r²SCAN+rVV10//rev-vdW-DF2 run on Mo((CH3)3CN)2(N(CH3)2)2 adsorbed on Mo(321) precovered with 5.4 Si per nm², slab area 1.67 × 10⁻¹⁴ cm² per cell (remark: the same calculation in rev-vdW-DF2 missed its lab check on clean surfaces) finished: adsorption energy (negative if bound) = -3.35 eV
rev-vdW-DF2 run on (CH3)2NNH2 on acac-precovered Ir(111) (3.1 acac/nm²), 1.61 nm² cell, acac: acetylacetonate (remark: this method missed its lab check on clean surfaces; the layer has a lower arrangement that the search missed; the search may have missed a lower arrangement of the layer) finished: adsorption energy (negative if bound) = -0.44 eV
HSE06-D3//r²SCAN+rVV10 run on SiMe3(NMe2) adsorbed on Si(100)-(2×1), with one Br on each dimer atom, coverage 0.85 per nm², intact (remark: not checked against measurements) finished: adsorption energy (negative if bound) = -0.59 eV
RPBE run on HBr on clean Ru(10-10), 1.09 intact molecules per nm² (remark: the same calculation in r2SCAN+rVV10 missed its lab check; at best metastable, as a reacted form is lower in r2SCAN+rVV10) finished: adsorption energy (negative if bound) = -0.15 eV
RPBE//rev-vdW-DF2 run on MoF5 on Si-precovered (8.9 nm⁻²), Si-terminated Mo3Si(110), slab area 1.35 × 10⁻¹⁴ cm² per cell (remark: the same calculation in rev-vdW-DF2 missed its lab check on clean surfaces) finished: adsorption energy (negative if bound) = -0.76 eV
rev-vdW-DF2 run on adsorbed HCHO on Me-amd-precovered (2.5 nm⁻²) Rh(111), 1.57 nm² cell, Me-amd: N,N'-dimethylacetamidinate (remark: this method missed its lab check on clean surfaces) finished: adsorption energy (negative if bound) = -1.21 eV
RPBE-D3//r²SCAN+rVV10 run on SiH2(NEt2)2 adsorbed on amorphous Al2O3 with 7.2 F per nm², coverage 0.45 per nm², intact (remark: not checked against measurements; one small patch, and a learned potential made the glass; the surface is metastable, as it has a lower form) finished: adsorption energy (negative if bound) = -1.79 eV